Simulation summary

Calculations on ThCr2Si2-type BaRu2As2 in I4/mmm (r2SCAN structure) with HSE06 + Boltzmann transport with a constant relaxation time (remark: the same calculation in r2SCAN missed its lab check on Hall coefficients for a constant mean free path) yield an ordinary weak-field Hall coefficient at 295 K (negative if electron-like) (field along a) of 6.86 ×10⁻¹⁰ m³/C, an ordinary weak-field Hall coefficient at 295 K (negative if electron-like) (field along c) of -14.2 ×10⁻¹⁰ m³/C and an ordinary weak-field Hall coefficient at 295 K (negative if electron-like) (averaged over directions) of -0.159 ×10⁻¹⁰ m³/C.

With transition-state theory on HSE06-D3(BJ)//r²SCAN+rVV10, we obtain for the reaction N-[C2H6ClSi]* + MoCl5 → N-MoCl4* + [C2H6ClSi]Cl at a full inhibitor layer of dichlorodimethylsilane (bound by SiMe2Cl2 + H* → SiC2H6Cl* + HCl; 2.6 per nm²) on amorphous Si3N4 with 4.3 NH2 and 4.3 NH per nm² (1.16 nm² cell, gas at 10 Pa) (remark: not checked against measurements; from a constrained structure, not a true saddle; its edge-sharing tetrahedra may be unusually reactive; its electronic state is in doubt; one patch of a glass that a learned potential made; the final products' energy is unknown; the slab has a lower form; with estimated vibrations) a log10 of the net rate per site in s⁻¹, ignoring competing reactions (250 °C) of -30.4, a log10 of the net rate per site in s⁻¹, ignoring competing reactions (400 °C) of -24.1 and a log10 of the net rate per site in s⁻¹, ignoring competing reactions (550 °C) of -20.1.